We ran rSCAN on rhombohedral TiMgO3 in R-3 (R-3 ordered phase, 62% dissimilar pairs) (remark: doubtful: it includes the strain energy of another functional's geometry) and found that its energy relative to the R-3 order with 25% unlike pairs is 87.23 meV/atom.